DFT results

Formula & Space group & System & Functional & Remark & Result \\
\hline
BaRh2Si9 & #15 & self-trapped hole polaron & DFT-r2SCAN & no self-trapped carrier was found & energy gain upon self-trapping 0.00 eV \\
α-zirconium(II) iodide & - & self-trapped hole polaron & r2SCAN+rVV10 & no self-trapped carrier was found & energy gain upon self-trapping 0.00 eV \\
GaAlSb2 & I-42d & self-trapped hole & r2SCAN+rVV10 & no self-trapped carrier was found & energy gain upon self-trapping 0.00 eV \\
wolframite InTaO4 & P2/c & self-trapped electron & DFT-r2SCAN & - & energy gain upon self-trapping 0.04 eV; depth of the level below the bottom of the conduction band 0.67 eV; structural distortion energy ΔE_dist 0.63 eV \\
CsTbZnSe3 & Cmcm & self-trapped hole & r2SCAN+rVV10 & no self-trapped carrier was found & energy gain upon self-trapping 0.00 eV \\
zirconium trisulphide (ZrS3) & #11 & self-trapped hole polaron & r2SCAN+rVV10 & no self-trapped carrier was found & energy gain upon self-trapping 0.00 eV \\
1:2 ordered perovskite barium magnesium niobium oxide & - & self-trapped hole polaron & DFT-r2SCAN & - & energy gain upon self-trapping 0.48 eV; trap level above the valence band edge 1.66 eV; structural distortion energy ΔE_dist 1.18 eV; activation energy for hopping 0.16 eV \\
MgGeTe2 & #166 & self-trapped hole polaron & r2SCAN+rVV10 & no self-trapped carrier was found & energy gain upon self-trapping 0.00 eV \\
stannite Cu2CdSnTe4 & - & self-localized electron & r2SCAN+rVV10 & no self-trapped carrier was found & energy gain upon self-trapping 0.00 eV \\
CuGaSeS & #24 & self-localized electron & DFT-r2SCAN & no self-trapped carrier was found & energy gain upon self-trapping 0.00 eV \\
Ca2ZrTiSi2O10 & #2 & self-localized electron & DFT-r2SCAN & - & energy gain upon self-trapping 0.89 eV; depth of the level below the bottom of the conduction band 1.89 eV; structural distortion energy ΔE_dist 1.00 eV \\
chalcopyrite-ordered Ga2SbAs & - & self-trapped hole polaron & r2SCAN+rVV10 & no self-trapped carrier was found & energy gain upon self-trapping 0.00 eV \\
Nb3TeI7 & #156 & self-localized electron & r2SCAN+rVV10 & no self-trapped carrier was found & energy gain upon self-trapping 0.00 eV \\
PtSiSb & Pbca & self-trapped hole & DFT-r2SCAN & no self-trapped carrier was found & energy gain upon self-trapping 0.00 eV \\
LiCaYBr6 & P-31c & self-trapped hole & r2SCAN+rVV10 & - & energy gain upon self-trapping 0.63 eV; trap level above the valence band edge 1.86 eV; structural distortion energy ΔE_dist 1.23 eV \\
Ag2Al2Se3S & #5 & self-localized electron & DFT-r2SCAN & no self-trapped carrier was found & energy gain upon self-trapping 0.00 eV \\